Simulation summary

silicon-III, under biaxial strain of -1.5% in the (001) plane / PET-MAD-S 1.6 (machine-learned potential) / E_strain: 4.974 meV atom⁻¹ / half-trace of the in-plane stress tensor (compression negative): -2.965 GPa
Ge4SnSiN8 in R3m, -1% biaxial strain in the (0001) plane / PET-OMat-S+D3(BJ) (machine-learned potential) / E_strain: 3.699 meV atom⁻¹ / half-trace of the in-plane stress tensor (compression negative): -5.855 GPa
Ti8Si7Ge in P2/m, +1.2% uniaxial strain along [100] / DFT (PBE) (remark: doubtful) / E_strain: 0.142 meV atom⁻¹
rhombohedral NiCo3Ge4 in R3, No. 146, +1.6% (0001) biaxial strain, out-of-plane dimension fixed / DFT-LDA / E_strain: 7.350 meV atom⁻¹ / half-trace of the in-plane stress tensor (compression negative): 5.909 GPa
CsCl-type ruthenium aluminide, under biaxial strain of -2% in the (001) plane / MACE-MPA-0 (machine-learned potential) / E_strain: 13.98 meV atom⁻¹ / half-trace of the in-plane stress tensor (compression negative): -8.275 GPa
rock-salt RbBr in Fm-3m, +2% biaxial strain in the (001) plane / SevenNet-l3i5 (machine-learned potential) / E_strain: 2.814 meV atom⁻¹ / half-trace of the in-plane stress tensor (compression negative): 0.485 GPa
trigonal ordered GaTe0.25Se0.75 in P3m1, No. 156, uniaxial strain ∥ [1-100]: +1.5% / PET-OMAD-S+D3(BJ) (machine-learned potential) / E_strain: 1.278 meV atom⁻¹ / longitudinal stress in uniaxial tension (+) or compression (−): 1.126 GPa
Ti3NiSi4 in Pmc21, +0.5% biaxial strain in the (001) plane / PET-MAD-S 1.6 (machine-learned potential) / E_strain: 0.507 meV atom⁻¹ / half-trace of the in-plane stress tensor (compression negative): 1.136 GPa
monoclinic titanium orthosilicate in P2, No. 3, shear strain of +4.5% between the [100] and [001] directions / rigid-ion Morse (force field) / E_strain: 2.535 meV atom⁻¹ / shearing stress: 1.195 GPa
Pb2AlNbO6 in P4/mmm, +3.6% biaxial strain in the (110) plane / DFT (PBEsol) / E_strain: 30.25 meV atom⁻¹ / half-trace of the in-plane stress tensor (compression negative): 10.83 GPa
rutile ruthenium oxide, -3.6% (001) biaxial strain, out-of-plane dimension fixed / PET-OMAD-S (machine-learned potential) / E_strain: 49.44 meV atom⁻¹ / half-trace of the in-plane stress tensor (compression negative): -23.38 GPa
hexagonal rubidium magnesium fluoride in P6_3/mmc, No. 194, under biaxial strain of +2.4% in the (0001) plane / PET-OMat-S (machine-learned potential) / E_strain: 5.646 meV atom⁻¹ / half-trace of the in-plane stress tensor (compression negative): 2.487 GPa
trigonal SnMnBa2O6 in P-3m1, No. 164, uniaxial strain ∥ [0001]: +0.5% / MACE-MPA-0 (machine-learned potential) / E_strain: 0.234 meV atom⁻¹ / longitudinal stress in uniaxial tension (+) or compression (−): 0.943 GPa
monoclinic RuPt5Ge2Si in Pm, No. 6, under biaxial strain of +2% in the (100) plane / PET-OMat-S (machine-learned potential) / E_strain: 5.485 meV atom⁻¹ / half-trace of the in-plane stress tensor (compression negative): 2.574 GPa
monoclinic SnCSi2O8 in C2, No. 5, under biaxial strain of -0.75% in the (001) plane / MACE-MPA-0 (machine-learned potential) / E_strain: 0.221 meV atom⁻¹ / half-trace of the in-plane stress tensor (compression negative): -0.377 GPa
hexagonal InScZrC in P-6m2, No. 187, under biaxial strain of -3% in the (10-10) plane / r2SCAN meta-GGA (remark: doubtful) / E_strain: 26.85 meV atom⁻¹
orthorhombic Tl2CuSr2O6 in Cmce, No. 64, under uniaxial strain of -2.4% in the [010] direction, other dimensions fixed / MACE-MPA-0 (machine-learned potential) / E_strain: 3.530 meV atom⁻¹ / longitudinal stress in uniaxial tension (+) or compression (−): -3.235 GPa
chalcopyrite AgAlSe2 in I-42d, +3% biaxial strain in the (110) plane, other dimensions held / PET-MAD-S 1.6 (machine-learned potential) / E_strain: 16.06 meV atom⁻¹ / half-trace of the in-plane stress tensor (compression negative): 3.278 GPa
trigonal ordered In0.5Ga0.5Sb in P3m1, No. 156, under biaxial strain of -1% in the (0001) plane / DFT-LDA / E_strain: 2.052 meV atom⁻¹ / half-trace of the in-plane stress tensor (compression negative): -1.099 GPa
2H-aluminium phosphide, under uniaxial strain of +3% in the [11-20] direction, other dimensions fixed / DFT (PBEsol) / E_strain: 8.378 meV atom⁻¹ / longitudinal stress in uniaxial tension (+) or compression (−): 4.282 GPa
InGaAl2N4 in I-42m, +6.75% shear strain between [100] and [001] / MACE-MPA-0 (machine-learned potential) / E_strain: 24.37 meV atom⁻¹ / shearing stress: 9.414 GPa
tetragonal Li6SiWTe8 in P-42m, No. 111, under biaxial strain of +0.8% in the (001) plane / r²SCAN+rVV10 / E_strain: 0.264 meV atom⁻¹ / half-trace of the in-plane stress tensor (compression negative): 0.147 GPa
B2 silver monofluoride, under biaxial strain of +1% in the (001) plane / SCAN / E_strain: 0.599 meV atom⁻¹ / half-trace of the in-plane stress tensor (compression negative): 1.168 GPa
BeZnSeTe in P3m1, +1.5% biaxial strain in the (0001) plane, other dimensions held / optB88-vdW / E_strain: 1.792 meV atom⁻¹ / half-trace of the in-plane stress tensor (compression negative): 1.172 GPa